Formula & Space group & Case & Method & Remark & Result \\
\hline
niobium disilicide & P6$_2$22, hexagonal & freestanding 0.88 nm (0001) film, conduction along [11-20] at 300 K, 4 atomic planes thick & PBEsol on rescaled r²SCAN geometries & not checked against measurements & ballistic conductance per width 7.06 G₀/nm; ballistic conductance per cross-sectional area 0.625 ×10¹⁵ S/m²; ratio to the bulk's ballistic conductance per area 1.74; ratio to the bulk's conductivity (at the same constant relaxation time) 1.50 \\
V_O defect in the interface region of a-ZrO$_2$ on a-Al$_2$O$_3$ & - & layer: amorphous ZrO$_2$, distance from interface 2: 1.7 Å, bonded atoms: 1 Al + 2 Zr & HISS & one site in one model; shallow levels aren't counted; a nearby site is lower; a lower state of another sort isn't counted; includes a wider rearrangement of the stack; the carrier is trapped on other atoms nearby; a lower structure may be missing & stable charge with the Fermi level at the VBM of amorphous ZrO2 2 e; stable charge with the Fermi level at the CBM of amorphous ZrO2 0.00 e \\
gaseous InCl2Br & - & name: bromodichloroindium & r²SCAN-D4//ωB97X-D3(BJ) & not checked against measurements & vertical ionization energy 10.67 eV; adiabatic ionization energy 10.42 eV; vertical electron affinity 1.22 eV; adiabatic electron affinity 2.54 eV; anion vertical detachment energy 3.43 eV \\
cubic diamond (carbon) & - & B on a lattice site (B$_{C}$), 1 × 10²⁰ cm⁻³ neutral defects, each with 1 unpaired spin, at 300 K within the RTA & PBEsol (partly with r²SCAN force constants) + T-matrix and Boltzmann transport & the same calculation in r2SCAN missed its lab check; leaves out scattering by the defect's spin or reorientation; the change in the bonds probably reaches beyond the atoms calculated; rough, as its electronic state depends on the k-points; the force constants are rough; sensitive to a small gap between the defect's levels & phonon frequency (below which 50% of the heat is carried) 9.5 THz; phonon mean free path (below which 50% of the heat is carried) 560 nm \\
amorphous Si3N4 with 4.3 NH2 and 4.3 NH per nm² & - & (1,3-cyclohexadiene)(p-cymene)ruthenium adsorbed, 1.16 nm² cell & r²SCAN+rVV10 & one patch of a glass that a learned potential made; the slab has a lower form & shortest distance from the molecule's H to the surface's N 2.40 Å; elongation of the molecule's most stretched Ru-C bond on adsorption 3 %; net Bader charge of the adsorbed molecule -0.01 e \\
a-InGaZnO$_4$ (cooling rate 3 K/ps) & - & O atom (bonded to 1 In, 1 Ga and 1 Zn at 1.88 to 2.09 Å), defect-free, melt-quenched sample 3 & DFT-r2SCAN & such values missed their lab check; a learned potential made the glass & quadrupole coupling C_Q of ¹⁷O 4.28 MHz; field-gradient asymmetry η 0.52 \\
Ga-Zn-O in the amorphous phase (Ga:Zn at. ratio 5:1) & - & Zn atom (bonded to 4 O; 3.17 Å from the defect) at an O vacancy holding one H (charge +1; as H on metal; the missing O was bonded to 3 Ga; nearest metals Ga at 1.7 Å, Ga at 1.8 Å, Ga at 2.2 Å, Ga at 3.5 Å and Ga at 3.5 Å) & DFT-r2SCAN & not checked against measurements; a learned potential made the glass; without the cell's charged background, about 0.2 eV higher per unit of positive charge; with the core hole its sign may differ & initial-state Zn 1s binding-energy shift (relative to its element's mean in the defect-free film) 0.32 eV; initial-state Zn 1s binding-energy shift (relative to the same atom without the defect) 0.47 eV \\
ZrO$_2$ in the polar orthorhombic Pca2_1 structure doped with Si at 6.25% of cation sites and containing uncompensated O vacancies at 1.56% of O sites & - & no applied stress, one quasirandom Zr$_{30}$Si$_2$O$_{63}$ supercell, single-domain homogeneous reversal by way of the T phase (P4_2/nmc) & DFT-r2SCAN & the same calculation in r2SCAN+rVV10 missed its lab check; real films switch at far lower fields & intrinsic coercive field from the path's steepest slope (forward) 30.7 MV/cm; intrinsic coercive field from the path's steepest slope (backward) 12.8 MV/cm \\
clean Ru(0001) & - & ordered monolayer of the carboxylic acid C9H18O2 (R-COOH → RCOO* + ½ H2, R = octyl) & r²SCAN+rVV10 on rev-vdW-DF2 geometries & this kind of calculation missed its lab check & packing density with the lowest energy per molecule (out of 3.97, 4.54 and 5.29) 4.54 molecules/nm² \\
CHNC* dissociation into CH* and CN* on Rh(111) & - & - & optB88-vdW//rev-vdW-DF2 & not checked against measurements & reaction energy (each species adsorbed separately) -0.71 eV \\
gaseous HfF4(py) & - & name: tetrafluoro(pyridine)hafnium & ωB97X-D3(BJ) & - & zero-point energy 2.720 eV \\
amorphous In-Zn oxide (In:Zn = 1:1) & - & O atom (bonded to 1 In and 3 Zn at 1.90 to 2.17 Å), defect-free, quenched sample 1 & HSE06 on r²SCAN geometries & such values missed their lab check; a learned potential made the glass & quadrupole coupling C_Q of ¹⁷O -1.85 MHz \\
acidic hydrolysis of Si(OH)$_3$-F with H$_3$O⁺ in aqueous solution (Si–F bond scission) & - & 1 M etchant, 3 more waters treated explicitly, associative channel & PBE0-D3(BJ)/SMD//B3LYP-D4 & this method missed its lab check; probably too high, as the hydronium must stay beside the bond & Gibbs energy of the reactant complex relative to the separated reactants (25 °C) 22.8 kJ/mol; Gibbs energy of the first transition state relative to the separated reactants (Si-O forms, 25 °C) 63.4 kJ/mol; Gibbs energy of the intermediate relative to the separated reactants (adduct, 25 °C) 60.9 kJ/mol; Gibbs energy of the second transition state relative to the separated reactants (Si-F breaks and 2 H transfers, 25 °C) 96.8 kJ/mol; Gibbs energy of the product complex relative to the separated reactants (25 °C) 53.2 kJ/mol \\
organosilicate glass (SiCOH) with CH3/Si = 1 (Si$_{22}$C$_{22}$O$_{33}$H$_{66}$ model) & - & reaction Si-O + HF → Si-F + H-O of one molecule with one Si-O bond, in the reaction product, for a 1.62 Å bond chosen as representative, where the Si under attack was bound to 3 O and 1 C and the departing O to 2 Si at 150° to the bond & r²SCAN+rVV10 & the glass is a bond-switching model & distance from the attacked Si to the leaving O 3.35 Å; distance from the attacked Si to the molecule's F 1.60 Å; distance from the molecule's F to the transferred H 2.99 Å; distance from the leaving O to the transferred H 0.97 Å \\
polar orthorhombic (Pca21) ZrO2 with Sc on 6.25% of the cation sites and compensating vacancies on 1.56% of the O sites & - & clamped to the polar phase's (111) plane at 0% biaxial strain, in its own lowest orientation, one quasi-random Zr30Sc2O63 cell & HSE06 on r²SCAN+rVV10 geometries & not checked against measurements & energy relative to the polar Pca21 film -0.3 meV per formula unit \\
Si substituting for Co at the Σ9 (221)[1-10] symmetric tilt grain boundary in fluorite CoSi2 & - & 0.79 solute atoms per nm² & LAK + Landauer transport & the same calculation in r2SCAN missed its lab check on pure metals' clean boundaries; may not be converged & specific resistance added to the clean boundary's -0.16 fΩ m²; specific resistance 1.90 fΩ m²; mean electron reflection probability 60.5 %; Landauer conductance per area 0.3187 ×10¹⁵ S/m² \\